Calculated properties

Formula & System & Method & Remark & Shift of the vacuum level by the adsorbate (relative to the adsorbate-free surface) [eV] \\
\hline
amorphous InGaZnO4 with 6.9 OH per nm² & adsorbed product of the step O-In(NMe2)2* + H2O → O-In(NMe2)(OH)* + HNMe2 (earlier: In(NMe2)3 monomer binds at O-H and loses NMe2 as HNMe2), coverage 0.86 per nm² & r2SCAN on r2SCAN+rVV10 geometries & one small patch, and a learned potential made the glass; the surface is metastable, as it has a lower form; the product may have lower forms & -0.29 \\